Simulation summary

Task: estimate the rev-vdW-DF2 result for monoclinic ordered CuAlSe0.5S1.5 in #5 (remark: doubtful: it includes the strain energy of another functional's geometry).
Answer: ΔE_f -0.86 eV atom⁻¹

Q: What does RPA@r²SCAN give for tetragonal AgAuSn2 in #123?
A: The ΔE_f is 0.09 eV atom⁻¹.

Task: estimate the PET-OMat-S (machine-learned potential) result for orthorhombic ordered Rb0.75K0.25I in #65.
Answer: softest optical mode frequency at q = 0 (negative if unstable) 25.06 cm^-1

Task: estimate the hybrid DFT (HSE06) result for GaAl3P3Sb in Cm.
Answer: calculated E_gap 1.02 eV

Task: estimate the PET-OMAD-S (machine-learned potential) result for orthorhombic AlO in #44.
Answer: average volume per atom 14.7 Å³ per atom

Q: What does DFT-PBEsol give for HfTaPd10 in C2/m?
A: The ΔE_f is -0.53 eV atom⁻¹.

Task: estimate the rev-vdW-DF2 result for rhombohedral AlGeSe in #166.
Answer: ΔE_f -0.51 eV atom⁻¹

Task: estimate the PET-OMat-S+D3(BJ) (machine-learned potential) result for ScBr2I in C2/m (at 2 GPa).
Answer: average volume per atom 29.4 Å³ per atom